DFT results

reaction Mo(CH2CHCH2)Cp(CO)2* → Mo(CH2CHCH)Cp(CO)2* + H* on Mo(110) precovered with 1.7 (Cp) per nm², supercell area of 1.75 nm²; r2SCAN+rVV10//rev-vdW-DF2 (remark: the same calculation in rev-vdW-DF2 missed its lab check on clean surfaces' barriers; no saddle, as the path falls straight to the products); energy of the proposed path's top relative to the gas-phase reactant: -5.48 eV